Simulation summary

ZnSr2SbP in #36 / r²SCAN+rVV10 / effective electron mass in the c direction: 0.40 m_e / effective electron mass in the a direction: 0.47 m_e / electron effective mass along the b axis: 4.0 m_e
NbNa2I6 in #148 / HSE06 hybrid DFT / largest magnitude of the magnetisation integrated over one Nb-centred atomic sphere: 0.79 μ_B
As4Te3 in #166 / r²SCAN+rVV10 / L*: 90 / colour parameter a*: -2 / CIELAB yellow-blue coordinate b*: -3 / CIELAB chroma C*: 3
AgCeFr2Br6 in #225 / HSE06 hybrid DFT / calculated Eg^dir: 4.62 eV
AlZn3Y2 in #8 / r2SCAN meta-GGA / elastic modulus c44: 59.3 GPa / elastic modulus c55: 36.9 GPa / elastic modulus c66: 62.2 GPa / elastic modulus c15: -3.6 GPa / elastic modulus c25: 3.7 GPa / elastic modulus c35: -3.7 GPa
C12H12F6N2O4Si in #14 / r²SCAN+rVV10 / DOS effective mass md* of the conduction band: 4.2 m_e / effective DOS Nc (T = 300 K): 2.1e+20 per cm³ / energy separation to the next conduction band: 0.00 eV / hole eff. mass: 30 m_e / hole density-of-states effective mass: 18 m_e / VB effective density of states at 300 K: 1.9e+21 per cm³
InMgF3 in #12 / r²SCAN+rVV10 / elastic modulus c46: 3.9 GPa
CoYSi3 in #65 / r2SCAN meta-GGA / orbital-resolved DOS at EF for Y 4d (eV⁻¹ per Y atom): 0.56 / orbital-resolved DOS at EF for Co 3d (eV⁻¹ per Co atom): 1.03 / orbital-resolved DOS at EF for Si 3p (eV⁻¹ per Si atom): 0.24
MgRhIn4 in Pmma / r2SCAN meta-GGA / Bader volume averaged over Mg sites: 9.3 Å³ / Bader volume averaged over Rh sites: 23.0 Å³ / Bader volume averaged over In sites: 25.1 Å³
NpSrRb2S4 in #10 / r²SCAN+rVV10 / first-neighbor distance r(Np–S): 2.68 Å / first-neighbor distance r(Sr–S): 2.95 Å / first-neighbor distance r(Rb–S): 3.26 Å
Ru2AgSrO8 in #12 / r2SCAN meta-GGA / Curie point temperature: 92 K / magnetic transition temperature (MFA): 119 K / paramagnetic Curie–Weiss temperature: 119 K / bandwidth of the spin-wave dispersion: 60 meV
BaCa2AgF8 in P-1 / r2SCAN meta-GGA / net spin moment: 0.08 μ_B/atom
3R-molybdenum(IV) selenide / r²SCAN+rVV10 / EFG Vzz (Mo): -7.05 ×10²¹ V/m² / asymmetry parameter η of the Mo EFG tensor: 0.00 / unsigned quadrupole coupling constant (QCC) of Mo: 3.75 MHz / position of the highest-frequency peak in the molybdenum NQR spectrum: 1.12 MHz
MnMgBr4 in #10 / r²SCAN+U+rVV10 / in-plane electron mass: 1.4 m_e / DOS effective mass md* of the conduction band: 5.4 m_e / effective DOS Nc (T = 300 K): 3.1e+20 per cm³ / energy separation to the next conduction band of the same spin: 0.47 eV / hole eff. mass: 1.7 m_e / effective mass of holes within the layers: 1.2 m_e
Cu6VWSe8 in F-43m / r2SCAN meta-GGA / elastic modulus c11: 58.5 GPa / elastic modulus c12: 26.2 GPa / elastic modulus c44: 19.8 GPa
Ce5CmP6 in #12 / HSE06 hybrid DFT / calculated energy gap: 0.00 eV